Calculations on PbGe2Si5 [Fmm2] with SevenNet-0 (machine-learned potential) yield a volume of 23 Å³/atom.